O(2×2)/Ru(0001) surface with hcp-site O at 1/4 ML coverage, F atom (in F3S, which has no bond to the surface; bonded to S; one of 3 alike) of reacted SF6 (split into F3S (with no bond to the surface) and 3 × F (on Ru)), 0.99 nm⁻² coverage | PBEsol ΔSCF on r2SCAN+rVV10 geometries (remark: its lab check passed, but had no case like this; other products may be lower; a charge-transfer final state, so the main line may lie higher) | F 1s binding energy (referenced to the Fermi level, calibrated to one measured line): 686.90 eV
gaseous LuCl3, name: lutetium trichloride | ωB97M-V//ωB97X-D3(BJ) | Cl(3p) character of the hole left by vertical ionisation: 99 % | root-mean-square radius of the orbital emptied on vertical ionisation: 2.6 Å
O interstitial in low-density amorphous InGaZnO₄ (5.53 g/cm³), charge -1, with O bonded to Ga at 1.92 Å, Zn at 2.04 Å, Zn at 2.05 Å, In at 2.28 Å | r²SCAN (remark: a learned potential made the glass) | net charge on that O (Bader partitioning): -1.22 e
gas-phase dissociation AlMe3(OMe2)⁺ → AlMe3⁺ + Me2O | ωB97M-V//ωB97X-D3(BJ) (remark: not checked against measurements) | energy change on dissociation at 0 K: 1.89 eV
SiHOC(CH₃)(CHC(CH₃)(O))* → acac* + SiH* on Mo(321), acac: acetylacetonate | harmonic transition-state theory on rev-vdW-DF2 (remark: this method missed its lab check on barriers; no saddle, as the path falls straight to the products) | log10 of the forward rate constant in s⁻¹ at 200 °C: 12.7 | log10 of the forward rate constant in s⁻¹ at 300 °C: 12.7 | log10 of the forward rate constant in s⁻¹ at 400 °C: 12.7 | log10 of the reverse rate coefficient in s⁻¹ per surface site at 300 °C, for unit coverages of the reacting species: 6.9
reaction Co(Cp)* → Co* + (Cp)* on Al/Co-terminated CoAl(110) | harmonic transition-state theory on RPBE//rev-vdW-DF2 (remark: may include the slab's own magnetism; the program warned about an electronic state; a much lower path may exist; DFT didn't follow the whole path) | log10 of the reverse rate coefficient in s⁻¹ per surface site at 300 °C, for unit coverages of the reacting species: 9.0
α-Al₂O₃ (0001) (hydroxylated, bridging OH: 15.3 nm⁻²), Zr atom (in C4H12N2Zr; bonded to 2 N, and to 3 O of the surface) of the adsorbed product of the step O-H* + O-Zr(NMe2)3* → (O)2Zr(NMe2)2* + HNMe2 (earlier: Zr(NMe2)4 binds at O-H and loses NMe2 as HNMe2), 0.73 nm⁻² coverage | r2SCAN ΔSCF on r2SCAN+rVV10 geometries (remark: not checked against measurements; the product may have lower forms; less sure for a transition metal in a compound) | core-level Zr 3d5/2 binding-energy shift (relative to Zr bonded to 4 N in gaseous Zr(NMe2)4): -0.32 eV | initial-state part of the Zr 3d5/2 shift (relative to Zr bonded to 4 N in gaseous Zr(NMe2)4): 0.12 eV | final-state (screening) part of the Zr 3d5/2 shift (relative to Zr bonded to 4 N in gaseous Zr(NMe2)4): -0.44 eV
single Co adatom on the Cu(111) surface, adsorption only, no surface reaction | r2SCAN+rVV10 (remark: this method missed its lab check) | adatom adsorption energy vs. free atom, sign chosen so that positive means bound: 3.14 eV
nitrogen substituting for oxygen in amorphous indium gallium zinc oxide (In:Ga:Zn = 1:4:1), for EF at the conduction band minimum and ½N₂ and ½O₂ reservoirs, at the oxygen site formerly bound to gallium at 1.81, 1.93 and 1.94 Å | HISS (remark: a learned potential made the glass; not checked against measurements, and a related check on crystals missed; one site in one model) | formation energy at charge +1: 6.34 eV
Ru(acac)2(CO) adsorbed on Al-terminated RuAl(100), acac: acetylacetonate | optB88-vdW//rev-vdW-DF2 (remark: the same calculation in rev-vdW-DF2 missed its lab check; some starts fell apart, so it may be short-lived) | energy of formation from Ru(s), CH₄(g), H₂O(g) and H₂(g): 6.62 eV
GaN(0001) with 0.75 ML NH₂ and 0.25 ML NH₃ on the top-layer Ga atoms, band of the rock of NH3 bonded to Ga (mixed with the wag of NH2 bonded to Ga; the higher in wavenumber of 2 such; 3 modes per cell), in-plane cell area of 1.0 nm² | r2SCAN+rVV10 (remark: the slab has an unscreened polarization field) | intensity-weighted harmonic frequency ΣI_iω_i/ΣI_i: 933 cm-1 | harmonic wavenumber ν̃ of the deuterated analogue (D instead of H): 693 cm-1
hydroxylated monoclinic ZrO₂(1̄11) with terminal OH, bridging OH and H₂O densities of 2.3, 2.3 and 2.3 nm⁻² respectively, band of the O-H stretch of hydrogen-bonded OH2 bonded to Zr (3 modes per cell), in-plane cell area of 1.3 nm² | PBEsol | mean bond length ⟨r⟩ of the stretching bonds: 1.035 Å
an isolated pair of neutral F and V atoms, lowest electronic state found, head-on collision, by centre-of-mass energy | scalar-relativistic PBE0 (remark: not checked against measurements) | distance of closest approach at 1 eV: 1.302 Å | distance of closest approach at 3 eV: 1.256 Å | distance of closest approach at 10 eV: 1.146 Å | distance of closest approach at 30 eV: 0.979 Å | distance of closest approach at 100 eV: 0.752 Å | distance of closest approach at 300 eV: 0.567 Å
aqueous-phase acidic hydrolysis of the silicon–nitrogen bond by H₃O⁺ in silicon nitride modeled as the Si(NH₂)₂(OH)-NH₂ cluster, with 3 extra explicit water molecules and 1 M etchant, via an associative route | ωB97M-V/C-PCM//B3LYP-D4 (remark: this method missed its lab check) | Gibbs free energy of association of the separated reactants into the reactant complex at 25 °C: -31.5 kJ mol⁻¹ | Gibbs free energy change at 25 °C from the separated reactants to transition state 1 (Si-O bond-forming step): -9.5 kJ mol⁻¹ | TS2 free energy vs. free reactants (3 H transfers, 25 °C): -6.0 kJ mol⁻¹ | free energy of intermediate 2 (an adduct) with respect to the isolated reactants at 25 °C: -87.8 kJ mol⁻¹ | G(TS3, Si-N breaking) − ΣG(isolated reactants) at 25 °C: -59.1 kJ mol⁻¹ | G_rel of the product complex (25 °C, reference: infinitely separated reactants): -133.6 kJ mol⁻¹
[11̄00] symmetric tilt grain boundary with (112̄5) boundary plane in hcp Hf | r²SCAN (remark: not checked against measurements; a lower structure may exist; may depend on the cell's size) | W_sep (work of separation): 3.52 J m⁻²
gas-phase dissociation GaMe2I → GaMe2 + I | PBE0-D3(BJ)//ωB97X-D3(BJ) (remark: not checked against measurements) | ΔE_diss(0 K): 3.44 eV
the aqueous cleavage of the Zn-O bond of Zn(OH)(H2O)2-OSn(OH)3 (a cluster model of an oxide of In, Ga, Zn or Sn, such as IGZO or ITO) by H2O2 (keeping its O-O bond), 3 further explicit waters, etchant at 1 mol/L, a path on which the metal first binds the new group | LC-ωPBE-D3(BJ)/SMD//B3LYP-D4 (remark: this method missed its lab check; the change with temperature is unreliable; the metal has fewer neighbors than in many solids, so may react far more easily than its film; the metal may hold too few waters; ωB97M-V's barriers on metals are below measured ones; forms with a further bridge, which can be much lower, were left out) | log10 of the Eyring rate constant per bond (s⁻¹) at 80 °C and 1 M etchant: 8.6
OH/H-terminated Si(100)-(2×1) (one of each per dimer, all OH on the same side of the dimer row), Ga atom (bonded to 3 C, and to O of the surface) of intact adsorbed GaEt3, 0.85 nm⁻² coverage | HSE06 ΔSCF on r2SCAN+rVV10 geometries (remark: its lab check passed, but had no case like this; its calibration, in a metal, may not carry over) | gallium 2p3/2 ionisation energy referred to the adsorbate-free surface's vacuum level after calibration against a single measured line: 1120.65 eV
α-quartz silicon dioxide, copper-on-silicon substitution, charge +1, spin 2, about C2 symmetry, nucleus: Cu with 4 O at 1.74 to 1.99 Å, part of the defect and with the most spin | PBEsol on HSE06 geometries (remark: not checked against measurements; a lower, rearranged state exists) | ⁶³Cu NQCC (eQV_zz/h): 30.9 MHz
lone Ru adatom on the Al-alloyed Ta(110) surface, with Al in 25% of top-layer sites | r2SCAN+rVV10 (remark: this method missed its lab check on metal adatoms; the added element's arrangement is assumed) | adatom adsorption energy E_ads (gas-phase atom as zero, negative if bound): -6.735 eV
bixbyite indium sesquioxide, nickel-on-indium substitution, charge 0, spin 1/2, on the In site with 6 O at a mean 2.18 Å, about Ci symmetry, nucleus: In with 6 O at 2.13 to 2.24 Å, 3.27 Å from the atom with the most spin, mean of 2 alike | DD-PBE0 on HSE06 geometries (remark: the isotropic part lacks core polarization) | ¹¹⁵In isotropic hyperfine constant: 9.33 MHz | ¹¹⁵In anisotropic HF coupling A_aniso (A∥ = A_iso + 2A_aniso): 0.47 MHz
a-InGaZnO (In:Ga:Zn = 2:1:2), Zn atom (bonded to 3 O; to 4 O without the defect; 1.67 Å from the defect) at an O vacancy (charge 0; the missing O was bonded to 1 In, 1 Ga and 1 Zn; nearest metals Zn at 1.7 Å, In at 1.8 Å, Ga at 2.4 Å, Zn at 2.9 Å and In at 3.2 Å) | HSE06 on r2SCAN geometries (remark: such values missed their lab check; a learned potential made the glass) | ⁶⁷Zn C_Q: -13.9 MHz
unsupported 8-cation-layer (110) slab cleaved from ferroelectric o-HfO₂ (Pca21), polar axis ∥ c, double-sided H₂O adsorption at 2 per 36 Å² per face | one-shot HSE06 on r2SCAN+rVV10 orbitals and geometries (remark: not checked against measurements; sensitive to the arrangement of H; the k-mesh can miss a band edge) | bulk-referenced electron affinity (average of the two surfaces): 1.25 eV
a-InGaZnO (In:Ga:Zn = 2:1:1), Ga atom (bonded to 5 O; 3.30 Å from the defect) at interstitial H (charge -1; as H on metal; nearest metals Zn at 1.7 Å, Zn at 1.8 Å, In at 2.1 Å, In at 3.1 Å and In at 3.3 Å) | LAK on r2SCAN geometries (remark: such values missed their lab check; a learned potential made the glass; usually not the lowest form at this charge) | ⁷¹Ga C_Q: 17.3 MHz